- L12 MnNi3, Co substituting for Ni (CoNi), 1 of 24 replaced: HSE06 density of states within about 0.4 eV of the Fermi level 0.312 states/eV per atom, spin polarisation near the Fermi level -24.86 %, net spin moment of the cell 47.17 μB, largest spin moment on one atom 3.835 μB
- Ta2Mo4C5 in P1, triclinic: r²SCAN+rVV10 density of states within about 0.4 eV of the Fermi level 0.425 states/eV per atom, energy of mixing from Mo6C5 and Ta6C5 in the C2/m structure -13.92 meV/atom
- tantalum(IV) sulfide, 2D sheet: r²SCAN+SOC density of states within about 0.4 eV of the Fermi level 0.453 states/eV per atom
- ZrTiSe4 in P2/m, monoclinic, Ge substituting for Se (GeSe) (next to 2 Ti and 1 Zr), 1 of 16 replaced: HSE06+D3(BJ) density of states within about 0.4 eV of the Fermi level 0.215 states/eV per atom
- Pt7Ni in Fm-3m, cubic, Ag substituting for Ni (AgNi), 1 of 4 replaced: HSE06 (remark: doubtful: the cells may be in different spin or electronic states, so their differences needn't come from the stated change) density of states within about 0.4 eV of the Fermi level 0.702 states/eV per atom, spin polarisation near the Fermi level -37.31 %, net spin moment of the cell 15.85 μB, largest spin moment on one atom 1.097 μB
- Ca2Pd3Ag in R-3m, Y substituting for Ca, 25% Y: BLYP density of states within about 0.4 eV of the Fermi level 0.406 states/eV per atom
- Sc6Ge2PTe3 in C2/m, monoclinic: r²SCAN+SOC density of states within about 0.4 eV of the Fermi level 0.275 states/eV per atom
- D019 WIr3, Fe substituting for W (FeW), 1 of 6 replaced: HSE06 density of states within about 0.4 eV of the Fermi level 0.350 states/eV per atom, spin polarisation near the Fermi level -2.81 %, net spin moment of the cell 4.901 μB, largest spin moment on one atom 3.780 μB